Simulation summary

Task: estimate the rev-vdW-DF2 result for SiHN(CH₃)₂* → SiN(CH₃)₂* + H* on Mo(110) (remark: not checked against measurements).
Answer: Δ_rE for separately adsorbed species -0.39 eV

Task: estimate the rev-vdW-DF2 result for the elementary step CH₃OH* + O* → CH₃O* + OH* on Ru(101̄5) (remark: not checked against measurements).
Answer: Δ_rE for separately adsorbed species -0.43 eV